First-principles data

According to r²SCAN+rVV10, the reaction O-H* + Ru(tmm)(CO)3 → O-Ru(CO)3(tmm·H)* (Ru(tmm)(CO)3 = tricarbonyl(trimethylenemethane)ruthenium) at a full inhibitor layer of (dimethylamino)trimethylsilane (bound by SiMe3(NMe2) → SiC3H9* + C2H6N*; 0.7 per nm²) on amorphous SiO2 dried to 1.4 free OH per nm², with strained Si atoms exposed (1.45 nm² cell) (remark: one patch of a glass that a learned potential made; the slab has a lower form) has a Bader net atomic charge of the reacting O at the saddle point of -1.48 e, a Bader net atomic charge of the reacting H at the saddle point of 0.61 e, a Bader net atomic charge of the reacting Ru at the saddle point of 0.95 e and a Bader net atomic charge of the reacting C at the saddle point of -0.15 e.

At the transition-state theory on optB88-vdW//r²SCAN+rVV10 level, the reaction ZrCp(NMe2)3 → C11H22N3Zr* + H* (by C-H scission; ZrCp(NMe2)3 = (cyclopentadienyl)tris(dimethylamido)zirconium) at a full inhibitor layer of aniline (bound by aniline → C6H6N* + ½ H2; 2.7 per nm²), less one molecule per cell, on bare W(110) (1.48 nm² cell, gas at 10 Pa) (remark: not checked against measurements; assumes that the H is carried off; with estimated vibrations) shows a log10(net TOF / s⁻¹) at 150 °C, without competing reactions of 2.1, a log10(net TOF / s⁻¹) at 250 °C, without competing reactions of 0.4 and a log10(net TOF / s⁻¹) at 350 °C, without competing reactions of -0.8.

According to HSE06-D3(BJ)//r²SCAN+rVV10, the reaction O-H* + ZrCp(NMe2)3 → O-Zr(C5H5)(NMe2)2* + HNMe2 (ZrCp(NMe2)3 = (cyclopentadienyl)tris(dimethylamido)zirconium) at a full inhibitor layer of (dimethylamino)trimethylsilane (bound by SiMe3(NMe2) + H* → SiC3H9* + C2H7N; 2.5 per nm²) on amorphous HfO2 with 6.7×10¹⁴ OH/cm² (1.19 nm² cell) (remark: not checked against measurements; a surface atom is drawn up, over an unknown barrier; one patch of a glass that a learned potential made; other bonds change too) has an energy of the separated products relative to the separated reactants of 0.12 eV.

At the transition-state theory on r²SCAN+rVV10 level, tricarbonyl(trimethylenemethane)ruthenium adsorbed on a full inhibitor layer of aniline (bound by aniline → C6H6N* + ½ H2; 3.7 per nm²), less one molecule per cell, on clean Cu(110) (1.08 nm² cell, gas at 10 Pa) (remark: not checked against measurements; with estimated vibrations) shows a log10 of the equilibrium fractional coverage by the intact molecule at 250 °C, ignoring reactions of -6.7.

At the transition-state theory on r²SCAN+rVV10 level, the reaction RuCpEt(CO)2 → Ru(C5H5)(CO)2* + Et* (RuCpEt(CO)2 = dicarbonyl(cyclopentadienyl)(ethyl)ruthenium) at a full inhibitor layer of bis(dimethylamino)dimethylsilane (bound by SiMe2(NMe2)2 → SiC4H12N* + C2H6N*; 1.1 per nm²), less one molecule per cell, on bare TiN(100) surface (1.78 nm² cell, gas at 10 Pa) (remark: not checked against measurements; its electronic state is in doubt; with estimated vibrations) shows an Arrhenius activation energy of the reaction from the adsorbed state at 250 °C of 0.81 eV, a log10 of the pre-exponential factor for the reaction from the adsorbed state in s⁻¹ at 250 °C of 14.8, a log10[k(250 °C)/s⁻¹] for the adsorbed precursor state reacting of 7.0, a log10(k_−1/s⁻¹) for the reverse step at 250 °C of -1.5 and a log10 of the site-normalized forward reaction rate in s⁻¹ at 250 °C, treating the reaction as irreversible of 2.9.

According to transition-state theory on rev-vdW-DF2//r²SCAN+rVV10, the reaction RuO4 → RuO4* (between the inhibitors) at a full inhibitor layer of ethanethiol (bound by EtSH → C2H5S* + ½ H2; 6.3 per nm²) on bare Ru(0001) (1.57 nm² cell, gas at 10 Pa) (remark: not checked against measurements; each molecule is taken to wait as the bound ion; from a constrained structure, not a true saddle; the adsorbed precursor is ionized, so this holds only at about one per cell; the inhibitors move aside, over an unknown barrier; the top may be a constrained point on the way into the layer; with estimated vibrations) has a log10(net TOF / s⁻¹) at 150 °C, without competing reactions of -1.3, a log10(net TOF / s⁻¹) at 250 °C, without competing reactions of -0.9 and a log10(net TOF / s⁻¹) at 350 °C, without competing reactions of -0.7.